crystal, symmetry, functional, result
GaI (gallium iodide), I4/mmm, r2SCAN+rVV10, "ab-plane hole mass 0.30 mₑ; c-axis hole mass m_h,c 0.65 mₑ"
CuGa2Te3I, Cm, r2SCAN+rVV10, b-axis hole effective mass 0.21 mₑ; hole eff. mass (4° from ab-plane normal) 1.0 mₑ; m_h at 4° to [100] 18 mₑ
CuTaPS5, P-1, r2SCAN+rVV10, hole effective mass m_h* at 12° from [010] 1.4 mₑ; hole effective mass along the a axis 3.1 mₑ
AcAlSeO6, P312, r²SCAN, "ab-plane hole mass 3.0 mₑ; c-axis hole mass m_h,c 3.0 mₑ"
TbDy(PO4)2, I-4m2, r²SCAN, "ab-plane hole mass 2.4 mₑ; c-axis hole mass m_h,c 8.3 mₑ"
C9H10HoN3O9, P-1, r2SCAN+rVV10, "c-axis hole mass m_h,c 2.8 mₑ; hole effective mass at 3 degrees from the direction perpendicular to the bc plane 27 mₑ"
Mn5Ti3O16, Cm, r2SCAN+U, hole effective mass at 6° from the c axis 7.2 mₑ; b-axis hole effective mass 11 mₑ; hole effective mass at 6 degrees from the direction perpendicular to the bc plane 16 mₑ
C2H7N, P21/c, r2SCAN+rVV10, b-axis hole effective mass 6.0 mₑ; hole effective mass at 5 degrees from the direction perpendicular to the bc plane 9.0 mₑ; hole effective mass at 5° from the c axis 29 mₑ